crystal & space group & system & theory & surface energy [J/m²] \\
\hline
monoclinic Li2S3Sn(13-3) surface & C2/c, monoclinic & terminated by Li2S3Sn over Li2S3Sn & r2SCAN & 0.35 \\
orthorhombic As2CdSr2(100) surface & Cmc21, orthorhombic & terminated by As2CdSr2 over As2CdSr2 & r²SCAN+rVV10 & 1.07 \\
tetragonal Pt2SbY5(001) surface & I4/mcm, tetragonal & terminated by a half-occupied layer of Sb over 2 Y & r2SCAN & 0.84 \\
tetragonal IrMgRhV(100) surface & P4mm, tetragonal & terminated by a half-occupied layer of RhIr over MgV & r2SCAN & 2.29 \\
La3AuSiS7 & P63 & (11-20) surface, ending in half a plane of Au2Si2S2 over S & r2SCAN & 0.83 \\
Ta3W & Immm & (101) surface, ending in half a plane of W over Ta & r2SCAN & 3.17 \\
cubic B6Co21Mn2(100) surface & Fm-3m, cubic & terminated by a half-occupied layer of Mn over B & r2SCAN & 2.53 \\
inverse perovskite CInTi3(110) surface & - & terminated by a half-occupied layer of Ti over TiInC & r2SCAN & 2.49 \\
hexagonal AlSn3Zr5(10-10) surface & P63/mcm, hexagonal & terminated by Sn over Zr & r2SCAN & 1.42 \\
Sc5Ge4 & Pnma & (100) surface, ending in 2 Sc over Ge & r2SCAN & 1.39 \\
trigonal NTi6(10-10) surface & P-31m, trigonal & terminated by 2 Ti over Ti2N & r2SCAN & 1.98 \\
orthorhombic CY3(013) surface & Immm, orthorhombic & terminated by a half-occupied layer of Y over Y and C & r²SCAN+rVV10 & 1.27 \\